We ran DFT-r2SCAN on the (001) surface of AgAl3As2Se2 (P-4m2) (remark: may be polar) and found that its specific surface energy is 0.99 J m⁻². We ran HSE06+D3 on GaTeI (P3m1) and found that its total magnetic moment per atom is 0.00 μB per atom. When ordered GeSe$_{0.5}$S$_{0.5}$ (P2$_1$/m) is calculated with HSE06 with spin-orbit coupling where it matters, over all directions, the electron band mass is 0.25 mₑ. When Na$_6$LiSc$_{14}$As$_7$S$_{14}$ (R-3) (start: r²SCAN, carriers: electrons) is calculated with G0W0@r²SCAN, the G₀W₀ conduction-band effective mass in the light-mass direction is 0.38 mₑ, the G0W0 electron effective mass along the heaviest direction is 2.06 mₑ, the assured electron density-of-states effective mass (G0W0) is 1.74 mₑ, the N$_v$*K* (electrons, G_0W_0) is 6.2 and the assured electron Fermi-surface complexity factor N$_v$*K* at the G₀W₀ level is 6.2. We ran DFT-r2SCAN on Tl$_2$Ti$_2$O$_7$ (Pnma) and found that its crystallographic density D$_x$ is 7.83 g/cm³, its energy relative to competing phases is 59 meV atom⁻¹ and its energy of cohesion is 5.16 eV atom⁻¹. We ran DFT-HSE06 on Ag$_2$ZnSnS$_4$ (C222$_1$) and found that its calculated E$_g$^dir is 1.78 eV. We ran DFT-PBEsol on GeO$_2$ (I4$_1$/amd) and found that its enthalpy of formation is -1.67 eV atom⁻¹. Experiment gives GeO2 (hexagonal, P3121) a formation enthalpy of -551 kJ/mol (298 K). When WC-type HfS is calculated with DFT-r2SCAN, the crystallographic density D$_x$ is 10.22 g/cm³, the energy relative to competing phases is -152 meV atom⁻¹ and the total DOS at the Fermi energy is 0.06 per eV per atom.